{"compound": "NiSr2H5", "space_group": "I4mm, No. 107", "method": "r²SCAN", "remark": "doubtful: a missing or small moment may come from starting with too little spin, or none", "density of states within about 0.4 eV of the Fermi level [states/eV per atom]": 0.240}